We ran LAK on r²SCAN geometries on a Zn atom (bonded to 4 O at 1.96 to 2.03 Å) in In-Ga-Zn oxide (amorphous, 1:3:6 metal atomic ratio) (quenched, defect-free, sample ID 3) (remark: such values missed their lab check; a learned potential made the glass) and found that its ⁶⁷Zn NQCC (C_Q) is 19.7 MHz.
We ran LAK on r²SCAN geometries on a Zn atom (bonded to 4 O at 1.92 to 2.00 Å) in In-Ga-Zn oxide (amorphous, 1:3:2 metal atomic ratio) (quenched, defect-free, sample ID 3) (remark: such values missed their lab check; a learned potential made the glass) and found that its ⁶⁷Zn NQCC (C_Q) is 19.9 MHz.
When a Zn atom (bonded to 4 O; 2.42 Å from the defect) (the higher in coupling of 2 such) at an O vacancy holding two H (charge +2; as one H on metal and a hydroxyl; the missing O was bonded to 2 Ga and 1 Zn; nearest metals Ga at 1.8 Å, Zn at 1.9 Å, Ga at 2.4 Å, In at 2.8 Å and Zn at 3.6 Å) in amorphous InGaZnO4 (cooled at 270 K/ps) is calculated with HSE06 on r²SCAN geometries (remark: such values missed their lab check; a learned potential made the glass; includes a lasting rearrangement of the glass), the ⁶⁷Zn NQCC (C_Q) is 29.0 MHz.
When a Zn atom (bonded to 4 O; 2.53 Å from the defect) at interstitial H (charge -1; as H on metal; nearest metals Zn at 1.5 Å, In at 2.2 Å, Zn at 2.5 Å, In at 2.6 Å and Zn at 2.8 Å) in amorphous In-Zn oxide (In:Zn = 1:2) is calculated with LAK on r²SCAN geometries (remark: such values missed their lab check; a learned potential made the glass; usually not the lowest form at this charge; includes a lasting rearrangement of the glass), the ⁶⁷Zn NQCC (C_Q) is 15.7 MHz.
When a Zn atom (bonded to 4 O; to 5 O without the defect; 3.47 Å from the defect) at an O vacancy (charge 0; the missing O was bonded to 4 Zn; nearest metals Zn at 1.5 Å, Zn at 1.8 Å, Zn at 1.9 Å, Zn at 2.8 Å and Zn at 3.3 Å) in amorphous In-Ga-Zn oxide (In:Ga:Zn = 1:1:4) is calculated with HSE06 on r²SCAN geometries (remark: such values missed their lab check; a learned potential made the glass), the ⁶⁷Zn NQCC (C_Q) is 40.4 MHz.
When a Zn atom (bonded to 4 O; 2.36 Å from the defect) at interstitial H (charge -1; as a hydroxyl; nearest metals Zn at 2.4 Å, Zn at 2.4 Å, In at 2.7 Å, In at 2.7 Å and Ga at 2.7 Å) in In-Ga-Zn oxide (amorphous, 5:1:3 metal atomic ratio) is calculated with DFT (r2SCAN) (remark: such values missed their lab check; a learned potential made the glass; it may ionize in a larger cell; metals trap two of the electrons, and in HSE06 such forms are almost never as stable as charge +1), the ⁶⁷Zn NQCC (C_Q) is -25.3 MHz and the η_Q is 0.65.
When a Zn atom (neighbours O at 1.91, 1.96, 2.02 and 2.08 Å; nearest metal In at 3.06 Å; 2.66 Å from the defect) at interstitial H (charge +1; as a hydroxyl; nearest metals In at 2.5 Å, In at 2.7 Å, Zn at 2.7 Å, In at 2.9 Å and In at 3.1 Å) in In-Ga-Zn oxide (amorphous, 10:1:1 metal atomic ratio) is calculated with DFT (r2SCAN) (remark: such values missed their lab check; a learned potential made the glass), the ⁶⁷Zn NQCC (C_Q) is 36.2 MHz and the η_Q is 0.65.
We ran HSE06 on r²SCAN geometries on a Zn atom (bonded to 5 O; 2.59 Å from the defect) at interstitial H (charge -1; as a hydroxyl; nearest metals Ga at 2.4 Å, Zn at 2.6 Å, Ga at 2.6 Å, Ga at 2.6 Å and In at 2.9 Å) in In-Ga-Zn oxide (amorphous, 2:1:1 metal atomic ratio) (remark: such values missed their lab check; a learned potential made the glass; the structure isn't a minimum in HSE06; metals trap two of the electrons, and in HSE06 such forms are almost never as stable as charge +1; includes a lasting rearrangement of the glass) and found that its ⁶⁷Zn NQCC (C_Q) is -26.9 MHz.
When a Zn atom (bonded to 4 O at 1.91 to 2.04 Å) in amorphous Ga-Zn oxide (Ga:Zn = 2:1) (defect-free, quenched sample 2) is calculated with LAK on r²SCAN geometries (remark: such values missed their lab check; a learned potential made the glass), the ⁶⁷Zn NQCC (C_Q) is 25.1 MHz.
We ran LAK on r²SCAN geometries on a Zn atom (bonded to 3 O; to 4 O without the defect; 1.59 Å from the defect) at an O vacancy (charge 0; the missing O was bonded to 2 In and 2 Zn; nearest metals Zn at 1.6 Å, In at 2.0 Å, Zn at 2.1 Å, In at 2.3 Å and Zn at 3.4 Å) in In-Zn-O in the amorphous phase (In:Zn at. ratio 1:1) (remark: such values missed their lab check; a learned potential made the glass; it may ionize in a larger cell) and found that its ⁶⁷Zn NQCC (C_Q) is 20.7 MHz.
We ran DFT (r2SCAN) on a Zn atom (bonded to 4 O; 3.39 Å from the defect) at interstitial H (charge +1; as a hydroxyl; nearest metals Zn at 2.5 Å, Zn at 2.5 Å, Zn at 2.6 Å, Zn at 2.7 Å and Zn at 2.8 Å) in In-Zn-O in the amorphous phase (In:Zn at. ratio 1:5) (remark: such values missed their lab check; a learned potential made the glass; includes a lasting rearrangement of the glass) and found that its ⁶⁷Zn NQCC (C_Q) is -16.2 MHz and its η_Q is 0.82.
When a Zn atom (bonded to 4 O; 3.63 Å from the defect) at an O vacancy (charge +2; the missing O was bonded to 2 In and 2 Zn; nearest metals In at 1.6 Å, Zn at 2.8 Å, In at 2.8 Å, Zn at 3.2 Å and Zn at 3.2 Å) in In-Zn-O in the amorphous phase (In:Zn at. ratio 1:3) is calculated with HSE06 on r²SCAN geometries (remark: such values missed their lab check; a learned potential made the glass; includes a lasting rearrangement of the glass), the ⁶⁷Zn NQCC (C_Q) is 37.8 MHz.
When a Zn atom (bonded to 4 O; 3.69 Å from the defect) at an O vacancy holding one H (charge +1; as H on metal; the missing O was bonded to 2 Ga and 1 Zn; nearest metals Ga at 1.8 Å, Zn at 2.1 Å, Ga at 2.3 Å, Zn at 2.9 Å and In at 3.2 Å) in In-Ga-Zn oxide (amorphous, 2:1:2 metal atomic ratio) is calculated with DFT (r2SCAN) (remark: such values missed their lab check; a learned potential made the glass), the ⁶⁷Zn NQCC (C_Q) is -21.0 MHz and the η_Q is 0.73.
We ran DFT (r2SCAN) on a Zn atom (bonded to 4 O; 3.60 Å from the defect) at an O vacancy holding one H (charge -1; as H on metal; the missing O was bonded to 2 Ga and 2 Zn; nearest metals Ga at 1.5 Å, Ga at 1.6 Å, Zn at 1.9 Å, Zn at 2.4 Å and Zn at 2.9 Å) in Ga-Zn-O in the amorphous phase (Ga:Zn at. ratio 1:1) (remark: such values missed their lab check; a learned potential made the glass; metals trap two of the electrons, and in HSE06 such forms are almost never as stable as charge +1) and found that its ⁶⁷Zn NQCC (C_Q) is -16.2 MHz and its η_Q is 0.42.
We ran r²SCAN with semicore states on a Zn atom (bonded to 4 O at 1.94 to 2.02 Å) (the higher in coupling of 2 such) in amorphous In-Ga-Zn oxide (In:Ga:Zn = 5:1:6) (defect-free, quenched sample 2) (remark: such values missed their lab check; a learned potential made the glass) and found that its ⁶⁷Zn NQCC (C_Q) is 31.2 MHz.
When a Zn atom (bonded to 4 O at 1.87 to 2.05 Å) in Ga-Zn-O in the amorphous phase (Ga:Zn at. ratio 1:2) (quenched, defect-free, sample ID 1) is calculated with LAK on r²SCAN geometries (remark: such values missed their lab check; a learned potential made the glass), the ⁶⁷Zn NQCC (C_Q) is -22.8 MHz.
When a Zn atom (bonded to 4 O; 3.38 Å from the defect) at an O vacancy holding one H (charge +1; as H on metal; the missing O was bonded to 1 In and 2 Ga; nearest metals Ga at 1.7 Å, Ga at 1.9 Å, In at 2.2 Å, Ga at 3.4 Å and In at 3.4 Å) in In-Ga-Zn oxide (amorphous, 1:4:1 metal atomic ratio) is calculated with DFT (r2SCAN) (remark: such values missed their lab check; a learned potential made the glass), the ⁶⁷Zn NQCC (C_Q) is 24.3 MHz and the η_Q is 0.82.
When a Zn atom (bonded to 4 O; 2.66 Å from the defect) at interstitial H (charge +1; as a hydroxyl; nearest metals Zn at 2.6 Å, Zn at 2.7 Å, Zn at 2.8 Å, Zn at 3.0 Å and Zn at 3.0 Å) in Ga-Zn-O in the amorphous phase (Ga:Zn at. ratio 1:5) is calculated with DFT (r2SCAN) (remark: such values missed their lab check; a learned potential made the glass; includes a lasting rearrangement of the glass), the ⁶⁷Zn NQCC (C_Q) is 17.1 MHz and the η_Q is 0.47.
We ran DFT (r2SCAN) on a Zn atom (bonded to 4 O; to 5 O without the defect; 3.01 Å from the defect) at interstitial H (charge -1; as a hydroxyl; nearest metals Zn at 2.5 Å, Zn at 2.6 Å, In at 2.7 Å, In at 2.9 Å and Zn at 2.9 Å) in In-Ga-Zn oxide (amorphous, 2:1:3 metal atomic ratio) (remark: such values missed their lab check; a learned potential made the glass; it may ionize in a larger cell; metals trap two of the electrons, and in HSE06 such forms are almost never as stable as charge +1) and found that its ⁶⁷Zn NQCC (C_Q) is -24.7 MHz and its η_Q is 0.53.
When a Zn atom (bonded to 5 O; 3.59 Å from the defect) at an O vacancy holding one H (charge +1; as H on metal; the missing O was bonded to 3 In; nearest metals In at 2.1 Å, In at 2.2 Å, In at 2.4 Å, In at 3.1 Å and In at 3.2 Å) in In-Ga-Zn oxide (amorphous, 4:2:3 metal atomic ratio) is calculated with HSE06 on r²SCAN geometries (remark: such values missed their lab check; a learned potential made the glass), the ⁶⁷Zn NQCC (C_Q) is 8.4 MHz.
We ran LAK on r²SCAN geometries on a Zn atom (bonded to 4 O at 1.91 to 2.05 Å) in In-Ga-Zn oxide (amorphous, 1:1:2 metal atomic ratio) (quenched, defect-free, sample ID 5) (remark: such values missed their lab check; a learned potential made the glass; the sign means little, as η is near 1) and found that its ⁶⁷Zn NQCC (C_Q) is -10.4 MHz.
When a Zn atom (neighbours O at 1.92, 1.96 and 1.97 Å; H at 1.72 Å; nearest metal In at 3.05 Å; 1.72 Å from the defect) at interstitial H (charge -1; as H on metal; nearest metals Zn at 1.7 Å, In at 1.8 Å, Zn at 3.0 Å, In at 3.2 Å and In at 3.3 Å) in In-Zn-O in the amorphous phase (In:Zn at. ratio 2:1) is calculated with DFT (r2SCAN) (remark: such values missed their lab check; a learned potential made the glass; usually not the lowest form at this charge), the ⁶⁷Zn NQCC (C_Q) is -19.8 MHz and the η_Q is 0.66.
We ran DFT (r2SCAN) on a Zn atom (bonded to 4 O; 3.72 Å from the defect) at an O vacancy (charge 0; the missing O was bonded to 1 In, 1 Ga and 2 Zn; nearest metals Ga at 1.8 Å, Zn at 1.9 Å, Zn at 2.4 Å, In at 2.5 Å and In at 3.4 Å) in amorphous In-Ga-Zn oxide (In:Ga:Zn = 3:1:2) (remark: such values missed their lab check; a learned potential made the glass) and found that its ⁶⁷Zn NQCC (C_Q) is -27.8 MHz and its η_Q is 0.68.
When a Zn atom (bonded to 4 O at 1.87 to 2.12 Å) in amorphous In-Ga-Zn oxide (In:Ga:Zn = 2:2:1) (defect-free, quenched sample 7) is calculated with LAK on r²SCAN geometries (remark: such values missed their lab check; a learned potential made the glass), the ⁶⁷Zn NQCC (C_Q) is 28.2 MHz.